Simulation summary

- 4H-SiC, Sc substituting for Si paired with F in an interstitial position, polytype: 4H, site: Si (k), charge: -1, electron spin: 1/2, defect point group: ~C1: PBEsol on HSE06 geometries (remark: this charge is never the stable one) net spin magnetization summed over all C sites 0.81 electrons, net spin magnetization summed over all F sites 0.02 electrons, net spin magnetization summed over all Sc sites 0.10 electrons, net spin magnetization summed over all Si sites 0.07 electrons
- gaseous W(NtBu)2(NMe2)2, name: bis(tert-butylimido)bis(dimethylamido)tungsten (BTBMW): binary-encounter-Bethe (BEB) theory on G0W0 levels//ωB97X-D3(BJ) (remark: not checked against measurements) maximum total electron-impact ionization cross section 52.4 Å², incident electron energy at maximum ionization cross section 72 eV
- baddeleyite-type HfO$_2$, In substituting for Hf paired with N substituting for O, charge +1, spin 1/2, on the O site with 3 Hf at a mean 2.08 Å, about C1 symmetry, nucleus: Hf with 7 O at 2.05 to 2.27 Å, 3.08 Å from the atom with the most spin: HSE06 (remark: the isotropic part lacks core polarization) hafnium-177 hyperfine interaction tensor eigenvalue closest to zero 14.9 MHz, intermediate-magnitude principal value of the ¹⁷⁷Hf hyperfine tensor 15.0 MHz, ¹⁷⁷Hf A-tensor eigenvalue of largest magnitude 19.4 MHz
- SiMe2(NMe2)2 adsorbed on bare wurtzite ZnO(10-10), coverage 0.75 per nm², intact: RPBE-D3//r2SCAN+rVV10 (remark: not checked against measurements) E$_{ads}$ (negative for stable adsorption) -2.10 eV
- short-circuited TiN(111)/ZrO$_2$(001)/TiN(111) capacitor with a polar Pca2_1 film and Ti-terminated electrodes, 8 cation planes thick, rock-salt TiN strained to fit the film, abrupt single-domain model, polarization counted from cubic fluorite, with 1/2 H added for each outermost cation at its top interface, polarized toward the top interface, at the interface that the polarization points toward: r2SCAN+rVV10 (remark: not checked against measurements; the film reconstructed here) Zr(film)–Ti(electrode) contacts per unit interface area 25.0 per nm², length of the shortest contact between zirconium in the film and titanium in the electrode 2.86 Å, mean contact distance between the film's zirconium and the electrode's titanium atoms 3.29 Å
- HfSiO4 (I41/amd), F on O's site next to Si on Hf's site, charge 0, spin 1/2, about C1 symmetry, nucleus: Si with 3 O at 1.70 to 1.75 Å, part of the defect and with the most spin: PBEsol on HSE06 geometries (remark: the isotropic part lacks core polarization) ²⁹Si Fermi contact term -2252 MHz, ²⁹Si anisotropic hyperfine parameter b (with A∥ = a + 2b) -48.7 MHz
- H$_3$PO$_4$ attack on a Zr(OH)$_3$-OZr(OH)$_3$ cluster representing ZrO$_2$ with Zr–O bond rupture in aqueous medium, +4 explicit H₂O, c(etchant) = 1 mol/L, metal first coordinates the entering group, alternative to the most favorable path found: r2SCAN-D4/SMD//B3LYP-D4 (remark: this method missed its lab check; the metal has fewer neighbors than in many solids, so may react far more easily than its film; the metal may hold too few waters; ωB97M-V's barriers on metals are below measured ones; forms with a further bridge, which can be much lower, were left out) maximum Gibbs energy rise from the reactants or any minimum to a later transition state at 25 °C 56.3 kJ/mol
- reaction Rh(EtCp)(cod)* → Rh(cyclo[C(CHCH3)CHCHCHCH])(cod)* + H* on Rh(111) precovered with 10.2 H per nm², 1.57 nm² cell, cod: 1,5-cyclooctadiene: RPBE//rev-vdW-DF2 (remark: the reactant is unbound in this method, so this means little) energy barrier for the surface reaction from the adsorbed initial state 0.86 eV